* Y2Mg in #63, (001)-oriented surface, film thickness 13.5 Å: DFT-PBEsol vacuum work function 3.5 eV